Computed values

[DFT-HSE06] ScB3N4 [Amm2]: calculated lowest direct bandgap = 1.786 eV
[vdW-DF] PbGe₂SnTe₅ [P3m1, No. 156], at a pressure of 1 GPa: V/N = 33.7 Å³ per atom
[DFT-PBEsol] NaSn₃ [Pm3̄m, No. 221], +1.2% uniaxial strain parallel to [001]: V/N = 25.7 Å³ per atom
[DFT (LDA)] GeBi₂Sb₂Te₇ [P3m1, No. 156], -1% isotropic strain within the (0001) plane (remark: doubtful: the gap is so narrow that the bands may be inverted): reciprocal of the direction-averaged inverse hole effective mass = 0.050 m0
[MACE-MPA-0 (machine-learned potential)] Cu2ZnSnO4 [P-3m1], -0.8% biaxial strain in the (0001) plane: V/N = 13.6 Å³ per atom
[MACE-MPA-0 (machine-learned potential)] RuPdNi₂Ge₄ [Pm, No. 6], +0.5% isotropic strain within the (001) plane: strain-induced change in total energy = 0.398 meV per atom, average in-plane normal stress (+ tensile, − compressive) = 0.858 GPa
[r²SCAN+D3(BJ)-ATM+SOC] Li2ZrTeO6 [R3], +0.8% biaxial strain in the (0001) plane: conduction-band effective mass = 0.76 m0
[DFT-PBEsol] Hf₂NiCu [Amm2, No. 38], +1% biaxial (001) strain at constant perpendicular cell length (remark: doubtful): average in-plane normal stress (+ tensile, − compressive) = 3.283 GPa